isolated system of one neutral manganese atom and one neutral zinc atom, lowest electronic state found, classical scattering by the repulsive part of the potential, by centre-of-mass energy by scalar-relativistic r2SCAN (remark: not checked against measurements) → transport cross section at 100 eV 3.48 Å², transport cross section at 300 eV 2.09 Å², transport cross section at 1000 eV 1.08 Å², transport cross section at 3000 eV 0.569 Å²
O vacancy (V_O) in an MIM stack of amorphous HfO₂ with Ru(0001) electrodes, 5.2 Å from the electrode's outer plane at interface 2, in the amorphous HfO2, at a site bonded to 3 Hf, 10.5×10¹³ per cm² by LAK (remark: one site in one model) → q at EF of the electrode 2 e, ΔN_Bader of the electrode due to the defect (positive for electrons gained) 0.84
the gas-phase dissociation POF2 → PF2 + O by B2GP-PLYP-D3(BJ)//ωB97X-D3(BJ) (remark: not checked against measurements) → bond dissociation energy (BDE) at 0 K 5.06 eV
[Co(NH₂OH)(H₂O)₅]²⁺ + NH₂OH ⇌ [Co(NH₂OH)₂(H₂O)₄]²⁺ + H₂O in water, ligand, in any protonation state: hydroxylamine by PBE0-D3(BJ)/SMD//B3LYP-D4 with 12 explicit outer waters (remark: the same calculation in ωB97M-V/SMD missed its lab check; the method's mean absolute error on like measurements is 2.2 log units) → log stability constant (log₁₀ K) at 25 °C 3.4
initially bare amorphous Al2O3, after adsorbing 2.7 HF per nm², 1.11 nm² cell by r2SCAN+rVV10 (remark: a rebuilt layer, which a real surface needn't reach; from a provisional projection; one patch of a glass that a learned potential made) → average ICOHP of the H-O bonds for added H coordinated to 1 O -9.28 eV, mean hydrogen–oxygen bond order (ICOBI) for added hydrogen bound to 1 O 0.79
a-In–Ga–Zn–O with cation ratio In:Ga:Zn = 1:4:1, Zn atom (bonded to 4 O; 3.54 Å from the defect) at interstitial H (charge -1; as a hydroxyl; nearest metals Ga at 2.4 Å, Zn at 2.6 Å, In at 2.8 Å, In at 2.9 Å and Ga at 3.2 Å) by LAK on r2SCAN geometries (remark: such values missed their lab check; a learned potential made the glass; metals trap two of the electrons, and in HSE06 such forms are almost never as stable as charge +1) → C_Q (e²qQ/h) of ⁶⁷Zn 22.4 MHz
bare W(110), reaction [C2H3O2]* + Hf(OtBu)4 → OtBu* + [C2H3O2]Hf(OtBu)3* (Hf(OtBu)4 = tetrakis(tert-butoxo)hafnium) at a full inhibitor layer of acetic acid (bound by AcOH → C2H3O2* + ½ H2; 7.4 per nm²), less one molecule per cell,, 1.48 nm² cell, gas at 10 Pa by transition-state theory on r2SCAN+rVV10 (remark: not checked against measurements; from a constrained structure, not a true saddle; with estimated vibrations) → log10 A (s⁻¹), reaction from the adsorbed state, 250 °C 9.7, decadic logarithm of the rate coefficient in s⁻¹ for reaction out of the adsorbed state at 250 °C -51.8
oxidation of the Ga–As bond in the GaAs cluster model Ga(OH)₂(H₂O)-AsH₂ by H₂O₂ in aqueous solution, 1 further explicit water, etchant at 1 mol/L, multistep oxidation by ωB97M-V/C-PCM//B3LYP-D4 (remark: this method missed its lab check; includes the metal's uptake of water; the metal may hold too few waters) → ΔG of the reactant complex vs. separated reactants (25 °C) 0.8 kJ mol⁻¹, Gibbs energy of the intermediate relative to the separated reactants (with the bond whole and no new group other than water on the metal after the oxidant has split, 25 °C) -254.9 kJ/mol, relative free energy of the product complex (PC) at 25 °C, with the sum of the isolated reactants set to zero -302.7 kJ mol⁻¹
a-In–Ga–Zn–O with cation ratio In:Ga:Zn = 3:1:2, H atom (of a hydroxyl; nearest O at 0.971 and 2.22 Å; its O has Zn at 2.08 Å (which has 4 O), In at 2.24 Å (6 O), In at 2.24 Å (5 O)) at interstitial H (charge -1; as a hydroxyl; nearest metals Zn at 2.4 Å, Zn at 2.4 Å, In at 2.6 Å, In at 2.7 Å and In at 2.9 Å) by r2SCAN (remark: such values missed their lab check, which had only other elements; a learned potential made the glass; the structure isn't a minimum in HSE06; it may ionize in a larger cell; metals trap two of the electrons, and in HSE06 such forms are almost never as stable as charge +1; includes a lasting rearrangement of the glass) → ²H C_Q 0.282 MHz, η (EFG) 0.04
an O vacancy near the interface of amorphous HfO2 on amorphous InGa3Zn2O8, 5.5 Å into the amorphous HfO2 from interface 2, total charge +1, reaction: H in the O vacancy → the vacancy + H on a nearby anion by HISS (remark: one path at one site in one model; not checked against measurements) → ETS − EIS 2.37 eV, reverse barrier 0.36 eV, total-energy change from initial to final state 2.01 eV
Rh(cyclo-CCHCHCHCH)(CH₂CHCHCH₂)* → Rh(CH₂CHCHCH₂)* + cyclo-CCHCHCHCH* on Rh(211) by RPBE//rev-vdW-DF2 (remark: this method puts whole depositions too far uphill) → energy of reaction with all species adsorbed separately 0.02 eV
reaction Mo(CH2CHCH2)Cp(CO)2* → Mo(CH2CHCH2)Cp(CO)* + CO* on Mo(110) precovered with 1.7 (Cp) per nm², 1.75 nm² cell by harmonic transition-state theory on optB88-vdW//rev-vdW-DF2 (remark: the same calculation in rev-vdW-DF2 missed its lab check on clean surfaces' barriers; may be too fast, as any rise to the separated fragments isn't counted) → log₁₀ of the reaction probability per gas-surface collision at 300 °C, without blocking by the layer 0.0
gas-phase dissociation AlEt2⁺ → AlEt⁺ + C2H5 by ωB97M-V//ωB97X-D3(BJ) (remark: not checked against measurements) → energy of dissociation at 0 K 3.07 eV
gas-phase dissociative electron attachment e⁻ + Si(NMe2)2(OEt) → Si(NMe2)(OEt) + NMe2⁻ by ωB97M-V//ωB97X-D3(BJ) (remark: not checked against measurements) → 0 K thermochemical threshold energy 1.26 eV
c-[C(CH₂CH₃)CHCH(O)CHCH]* + O* → c-[C(CHCH₃)CHCH(O)CHCH]* + OH* on Ru(10-11) by harmonic transition-state theory on RPBE//rev-vdW-DF2 → log10 k_fwd (s⁻¹ per site, unit coverages) at 200 °C -1.3, log10 k_fwd (s⁻¹ per site, unit coverages) at 300 °C 1.2, log10 k_fwd (s⁻¹ per site, unit coverages) at 400 °C 2.9, common logarithm of the rate constant of the back reaction in s⁻¹ per site, at 300 °C and unit coverages 3.1
bare (0001)-oriented cobalt surface, surface Co atom (bonded to 9 Co, and to Mo of the adsorbate; level with the adsorbate-free surface's top heavy atom) beside reacted Mo(CO)6 (split into C5MoO5 (on Co) and CO (on Co)), coverage 1.19 per nm² by r2SCAN ΔSCF on r2SCAN+rVV10 geometries (remark: its lab check passed, but had no case like this; its calibration, in a metal, may not carry over; other products may be lower; about the mean of a spin-split line) → binding energy of the Co 2p3/2 photoemission line (zero at the Fermi level, calibrated using one measured line) 778.40 eV